DFT results

We ran WC on Mg3ZnS3Se (space group Pmm2) (-3% biaxial strain in the (001) plane, other dimensions held) and found that its average electron effective mass is 0.22 m₀. When SiO<sub>2</sub> (space group C222<sub>1</sub>, #20) (+3% uniaxial strain along [001]) is calculated with PBEsol, the calculated VBM–CBM gap is 5.45 eV. Measurements on unstrained SiO2 (quartz, P3121) find a band gap of 9.0 eV (approximate). We ran PBE on BaMn<sub>2</sub>As<sub>4</sub> (space group Fddd, #70) and found that its magnetic moment per atom is 0.42 Bohr magnetons per atom. We ran LDA on Hg<sub>3</sub>SeTe<sub>2</sub> (space group P3m1, #156) (on the lattice of Cd3SeTe2) and found that its lowest q = 0 optical phonon frequency ν<sub>opt</sub> (minus sign if imaginary) is 16.95 cm-1. We ran PBEsol on LiAsO<sub>3</sub> (space group R-3c, #167) (+0.5% biaxial strain in the (0001) plane) and found that its strain energy is 0.090 meV atom⁻¹ and its mean in-plane stress σ<sub>∥</sub> (positive = tensile) is 0.723 GPa. We ran PBEsol on Co<sub>6</sub>Pd (space group C2/m, #12) (-2.4% biaxial strain in the (001) plane) and found that its DOS within ~0.2 eV of E<sub>F</sub> is 1.047 states/eV per atom, its spin polarisation near the Fermi level is -73.01 %, its highest spin moment of any atom is 1.676 Bohr magnetons and its mean in-plane stress σ<sub>∥</sub> (positive = tensile) is -8.806 GPa. When Fe<sub>5</sub>Pt<sub>2</sub>Ni<sub>3</sub> (space group P2/m, #10) (at 4 GPa) is calculated with PBEsol, the magnetic moment per atom is 1.57 Bohr magnetons per atom. We ran PBEsol on Ti<sub>2</sub>RuAl<sub>3</sub> (space group I-4m2, #119) and found that its DOS within ~0.4 eV of E<sub>F</sub> is 0.544 states/eV per atom.